{"compound": "skippenite (Bi₂Se₂Te)", "space_group": "R-3m, #166", "system": "neutral missing Se atom (v(Se)), relative to the pure elements, supercell of 35 atoms", "method": "r2SCAN+rVV10", "remark": "doubtful: it includes the strain energy of another functional's geometry", "formation energy [eV]": 1.88}
{"compound": "CoFe₄(001) slab", "space_group": "I4/mmm, #139", "system": "film thickness 7.0 Å", "method": "MACE-MPA-0 (machine-learned potential)", "surface energy [J/m²]": 2.67}
{"compound": "Zr (zirconium)", "system": "(111) thin film, thickness ~10 Å, Ti replacing the outermost Zr atoms", "method": "PW91", "magnetic moment [μB per atom]": 0.57}
{"compound": "NiAl", "space_group": "R-3m", "system": "Pd substituting for Ni, under +1.6% of biaxial strain in the (0001) plane ({111} on the underlying cubic axes), 1 in 16", "method": "WC", "density of states within about 0.4 eV of the Fermi level [states/eV per atom]": 0.493}
{"compound": "TaNbAs2P2", "space_group": "Cm", "method": "PET-MAD-S 1.6 (machine-learned potential)", "formation energy [eV per atom]": -0.65}
{"compound": "Ti₂EuBaO₆", "space_group": "I-42m, #121", "method": "DFT-LDA", "formation energy [eV per atom]": -3.53}
{"compound": "rock-salt lithium chloride(110) slab", "space_group": "Fm-3m, #225", "system": "film thickness 10.7 Å", "method": "PBE+D3(BJ)", "computed band gap [eV]": 5.15, "observed": "bulk LiCl (rock salt, Fm-3m): band gap = 9.4 eV (mostly low-temperature values)"}
{"compound": "diamond cubic silicon(001) slab", "space_group": "Fd-3m, #227", "system": "film thickness: 20.4 Å, termination: H", "method": "DFT-LDA", "ionization energy [eV]": 4.92}